DFT results

a-In–Ga–Zn–O with cation ratio In:Ga:Zn = 1:1:4, O atom (bonded to 1 In and 3 Zn at 1.87 to 2.24 Å), defect-free, quenched sample 5 by r2SCAN with semicore states (remark: such values missed their lab check; a learned potential made the glass; the sign means little, as η is near 1) → ¹⁷O QCC (C_Q) 1.97 MHz
ZnO (space group P6_3mc) doped with 5.9×10²⁰ cm⁻³ of Lu replacing 1.39% of the Zn atoms, periodic array of neutral dopants, at the undoped r2SCAN lattice, no spin-orbit coupling by LAK on r2SCAN geometries (remark: the same calculation in HSE06 missed its lab check) → Burstein–Moss shift ΔEBM (undoped host, rigid bands, same electron concentration) 0.923 eV, electron optical mass (pristine host, rigid-band model, same carrier concentration) 0.398 m0, rigid-band unscreened plasma energy of the pristine host at equal electron density 1.43 eV
V_Mo near the a-HfO2/1L-MoS2 interface, 3.0 Å into the monolayer MoS2 from interface 1, at a site bonded to 6 S by HISS (remark: one site in one model; shallow levels aren't counted; includes a wider rearrangement of the stack; the carrier is trapped on other atoms nearby) → stable charge q (EF at the ML MoS2 VBM) 3 e, most stable charge state for EF at the CBM of single-layer MoS2 -2 e
F on O's site in amorphous InGaZnO4 (cooled at 3 K/ps), at an O site originally bonded to Zn at 1.96 Å, Ga at 2.02 Å, In at 2.19 Å, In at 2.26 Å by HSE06 (relaxed in HSE06) (remark: a learned potential made the glass; not checked against measurements; one site in one model) → Fermi level, counted upwards from the conduction band minimum, at which the ion takes two electrons and parts into a neutral O vacancy and a distant ion (charge +1) 0.63 eV
the gas-phase abstraction Rh(EtCp)(cod) + OH → Rh(cyclo[C(CH2CH2)CHCHCHCH])(cod) + H2O, cod: 1,5-cyclooctadiene by r2SCAN-D4//ωB97X-D3(BJ) (remark: the same calculation in ωB97M-V missed its lab check on transition metals' reaction enthalpies) → molar reaction enthalpy ΔrH at T = 298 K -75.8 kJ mol⁻¹
reaction RuCl4* + AlH2* → AlH2Cl* + RuCl3* on the Al/Ru-terminated RuAl(110) surface by harmonic transition-state theory on optB88-vdW//rev-vdW-DF2 (remark: the same calculation in rev-vdW-DF2 missed its lab check on barriers; further bonds break past the saddle) → log10 of the forward reaction rate per site in s⁻¹ at unit coverages and 200 °C 4.2, log10 of the forward reaction rate per site in s⁻¹ at unit coverages and 300 °C 5.7, log10 of the forward reaction rate per site in s⁻¹ at unit coverages and 400 °C 6.8, log₁₀(k_−1/s⁻¹), reverse step, per site with θ = 1 for each reacting adsorbate, T = 300 °C 1.0
BaTiO3 perovskite, 1 Ba replaced by K and 1 Ti replaced by Nb, 8 formula units, one quasi-random cell, stress-free, space group Cm, pseudocubic axes a ≤ b ≤ c by PBEsol on r2SCAN+rVV10 geometries (remark: not checked against measurements) → average BEC of O along a -3.02 e, mean Born effective charge Z*bb of O -3.02 e, ⟨Z*cc⟩ of O -2.98 e
AlN, complex of a N vacancy defect and a Zn atom occupying an Al lattice site (v_N–Zn_Al), net spin 1 μB at charge +1 and 0 μB at charge 0 by DD-r2SCAN (remark: such values missed their lab check) → vertical PL energy, conduction band electron captured by the defect at q = +1 3.37 eV, Franck-Condon photoionization energy for electron release from charge 0 5.70 eV, classical (Franck-Condon) emission energy for radiative hole capture at charge 0 0.95 eV, vertical photoionisation energy for hole release from charge state +1 3.27 eV